First-principles data

[r2SCAN] ordered Mg2Ta0.5Nb0.5N3 (space group No. 5): computed band gap = 1.34 eV
[r2SCAN] Na3Ga3Sb4O12 (space group I-43d): magnetization M = 0.00 μB/atom
[r2SCAN] Al3NiFe2 (space group No. 10): largest site-resolved magnetic moment = 2.01 μ_B, μ_0M_s = 0.00 T, magnitude of the spin polarization at the Fermi level = 0.00 %, ferromagnetic stabilization energy relative to the lowest competing magnetic order = -32 meV per magnetic atom
[HSE06] ZnSrBaTeO6 (space group No. 216): computed band gap = 2.97 eV
[r²SCAN+U] Fe5Na4Ge4Si3O24 (space group No. 1): cell volume per atom = 11.4 Å³/atom
[r²SCAN+rVV10] C4H2BN (space group No. 160): bulk modulus B0 = 124 GPa
[r2SCAN] Y6O6C2N4Se (space group No. 164): density ρ = 4.65 g/cm3, decomposition energy (negative if stable) = 5 meV per atom, cohesive energy = 6.80 eV atom⁻¹
[r2SCAN] Zr6Sc2Mg2C3N7 (space group No. 47): cell volume per atom = 12.0 Å³/atom
[r2SCAN] ordered Cs2Li2CuGaSe2.5S1.5(0 0 1) slab (space group No. 3): E_surf = 0.33 J m-2
[r2SCAN] Cr4GaSc3Co4O16 (space group No. 3): bulk modulus B0 = 184 GPa
[r²SCAN (on a learned potential's structures, which DFT didn't relax again where its forces were small, with any size correction from that potential's own relaxations)] LuMo(PO4)3 (space group R-3), ion: Ag, by: interstitial, directions: 1 (remark: here with no correction for the supercell's size): silver interstitial migration energy along the most favorable pathway = 0.85 eV
[HSE06 with spin-orbit coupling] Na3BiB2O6 (space group No. 14): Eg,dir − Eg (HSE06+SOC) = 0.00 eV, decrease in the HSE06 bandgap on including SOC = 0.72 eV
[r2SCAN] RhYGe2 (space group No. 63): modulus of rigidity (G) = 32 GPa, Young's modulus = 87 GPa
[r²SCAN+rVV10] GeSi8C9 (space group No. 156): change in the energy gap on 1% in-plane stretching = 108 meV
[HSE06] TaCu3S4 (space group No. 121): computed band gap = 1.59 eV [lab value: TaCu3S4 (sulvanite, P-43m): band gap = 2.75 eV]
[r²SCAN+rVV10] Na3Cd14RhTe16 (space group C2): magnetization M = 0.00 μB/atom
[r2SCAN] Fe2LaGe2 (space group No. 139): density ρ = 7.18 g/cm3, decomposition energy (negative if stable) = 43 meV per atom, cohesive energy = 4.64 eV atom⁻¹, DOS at EF = 0.55 per eV per atom
[r²SCAN+U+rVV10] MoScCu8Tl22Br48 (space group No. 2): bulk modulus B0 = 31 GPa
[r2SCAN] Al3W(1 0 -1) slab (space group No. 12): E_surf = 1.40 J m-2
[r2SCAN] Al2NiMn (space group No. 166): modulus of rigidity (G) = 63 GPa, Young's modulus = 162 GPa
[r²SCAN+U+rVV10] CuN2O6(0 0 1) slab (space group No. 2) (remark: perhaps lowered by a distortion): E_surf = 0.19 J m-2
[optB86b-vdW] ZrSe5 (space group No. 63): density ρ = 5.14 g/cm3, decomposition energy (negative if stable) = 19 meV per atom, DOS at EF = 0.01 per eV per atom
[r²SCANh] Ti11Zr4PdPb16O48 (space group No. 42): bandgap calculated with spin–orbit coupling (SOC) = 2.29 eV, density ρ = 8.00 g/cm3
[r2SCAN] Cu6AuO8 (space group P2/m): bulk modulus B0 = 116 GPa